First-principles data

* gas-phase dissociative electron attachment e⁻ + Li(MeCp) → Li⁻ + MeCp: r2SCAN-D4//ωB97X-D3(BJ) (remark: not checked against measurements) thermochemical threshold Eth(0 K) 2.84 eV
* the gas-phase dissociative electron attachment e⁻ + CHFBr2 → CHFBr + Br⁻: B2GP-PLYP-D3(BJ)//ωB97X-D3(BJ) (remark: not checked against measurements) thermochemical threshold Eth(0 K) -0.55 eV